Calculated properties

Within LAK, the (100) surface of Ga2SeS (Pmn21) (9.3 Å film) is found to have a conduction band minimum below the vacuum level of 3.93 eV.

A slab cut parallel to the (11-20) plane of ordered Sc0.5Al0.5N (roughly 9 Å in thickness, corresponding to a {110} face of the cubic parent) was studied in HSE06 hybrid DFT, where its conduction band minimum below the vacuum level equals 2.24 eV.

Within DFT (PBEsol), the (100) facet of t-zirconium oxide (7.2 Å thick film) is found to have a conduction band minimum below the vacuum level of 2.47 eV. In the lab, ZrO2 (phase not stated) shows an electron affinity of 2.5 eV.

The (001) facet of ordered Hf0.5Ti0.5O2 (C2/m) (12.9 Å thick film) was studied in DFT (PBEsol), where its conduction band minimum below the vacuum level equals 3.59 eV.

The (10-10) facet of wurtzite Si0.5Ge0.5 (hydrogen-terminated film, 16.9 Å thick) was studied in HSE06@PBE, where its conduction band minimum below the vacuum level equals 3.37 eV.

The (110) facet of GeSSeSn (Pmc21) (14.6 Å thick film) was studied in DFT (PBEsol), where its conduction band minimum below the vacuum level equals 4.10 eV.

Within HSE06@PBE, a sheet of PtSTe (remark: doubtful) is found to have a conduction band minimum below the vacuum level of 3.81 eV.

The (010) surface of InSb3Se2Te4 (Cm) (8.4 Å film) was studied in DFT (PBE), where its conduction band minimum below the vacuum level equals 4.13 eV.

Within DFT (PBE), a 2D form of Bi2Sb4Se8Te is found to have a conduction band minimum below the vacuum level of 4.95 eV.

A 2D form of HfSe6Sn2 (C2/m) (1-layer slab) was studied in PBE0@PBE, where its conduction band minimum below the vacuum level equals 5.01 eV.

The (11-20) facet of Ag2BaS2 (P-3m1) (4.3 Å thick film) was studied in DFT (PBEsol), where its conduction band minimum below the vacuum level equals 2.61 eV.

Within PBE+U, the (010) facet of Cu3In2O6Sc (C2/m) (4.9 Å thick film) is found to have a conduction band minimum below the vacuum level of 3.73 eV.

The (11-20) facet of GaInPSb (R3m) (8.6 Å thick film) was studied in DFT (PBE), where its conduction band minimum below the vacuum level equals 3.95 eV.

The (100) facet of GaO3Sc (C2/m) (12.7 Å thick film) was studied in r2SCAN meta-GGA, where its conduction band minimum below the vacuum level equals 2.80 eV.

Within DFT (PBE), the (110) facet of β-manganese(II) pyrovanadate (C2/m) (15.3 Å thick film) is found to have a conduction band minimum below the vacuum level of 4.92 eV. In the lab, Mn2V2O7 (phase not stated) shows an electron affinity of 3.9 eV (intrinsically n-doped film, UPS and optical gap).

Within r²SCAN+D3(BJ), a 2D form of 3R-gallium(II) selenide (N = 3 layers) (remark: doubtful) is found to have a conduction band minimum below the vacuum level of 3.88 eV. Experimentally, GaSe (phase not stated) has an electron affinity of 3.35 eV.

The (11-20) facet of As2Ga2InP (P3m1) (6.2 Å thick film) was studied in PBE0, where its conduction band minimum below the vacuum level equals 4.13 eV.

Within DFT (PBE), the (010) facet of Al2As3In (Imm2) (6.2 Å thick film) is found to have a conduction band minimum below the vacuum level of 4.93 eV.

Within HSE03, a 2D form of chromium sulfur bromide (Pmmn) (N = 2 layers) is found to have a conduction band minimum below the vacuum level of 5.10 eV.

The point defect Si_Sb in a sheet of BiSbTe3 (doped with 14.3% silicon, biaxially strained in-plane by +0.8%) was studied in HSE06 hybrid DFT, where its conduction band minimum below the vacuum level equals 4.86 eV.

Within DFT (PBE), the point defect C_N (next to 2 B) in a sheet of AlBN2 (1 out of 16) is found to have a conduction band minimum below the vacuum level of 4.04 eV.

The (11-20) surface of Pb2SSe (R-3m) (8.5 Å film) was studied in DFT-LDA, where its conduction band minimum below the vacuum level equals 3.65 eV.

Within PBE0, the (100) facet of CdHg3MgS5 (Imm2) (8.3 Å thick film) is found to have a conduction band minimum below the vacuum level of 4.02 eV.

Within DFT (PBEsol), the (11-20) surface of SnSi5 (P3m1) (7.9 Å film, hydrogen-capped) is found to have a conduction band minimum below the vacuum level of 3.58 eV.

Within rSCAN, the (001) surface of rock-salt SnTe (Fm-3m) (15.7 Å film) is found to have a conduction band minimum below the vacuum level of 3.82 eV. In the lab, SnTe (Fm-3m) shows an electron affinity of 4.2 eV (8e+20 carriers per cm³, from Al-Al2O3-SnTe junction, tunnelling).

A 2D form of ordered SnS1.5Se0.5 (Pmc21) (1-layer slab) was studied in DFT-LDA (remark: doubtful), where its conduction band minimum below the vacuum level equals 5.66 eV.

The (110) facet of cubic indium(III) nitride (3.6 Å thick film) was studied in DFT (PBE), where its conduction band minimum below the vacuum level equals 4.29 eV. Measurements on InN (P63mc) find an electron affinity of 5.8 eV (approximate).

Within r2SCAN meta-GGA, the (010) facet of lautite (AsCuS) (Pnma) (5.7 Å thick film) is found to have a conduction band minimum below the vacuum level of 3.98 eV.

A sheet of TiS3 was studied in r2SCAN meta-GGA, where its conduction band minimum below the vacuum level equals 5.04 eV.

The (11-20) surface of ScZnAlO4 (R3m) (4.9 Å film) was studied in DFT (PBE), where its conduction band minimum below the vacuum level equals 3.37 eV.

Within HSE06 hybrid DFT, the (001) facet of rocksalt rubidium bromide (6.8 Å thick film) is found to have a conduction band minimum below the vacuum level of 1.26 eV.

The (110) facet of aluminium nitride (Fm-3m) (8.6 Å thick film) was studied in DFT (PBEsol), where its conduction band minimum below the vacuum level equals 3.57 eV. Experiment gives AlN (P63mc) an electron affinity of 1.9 eV.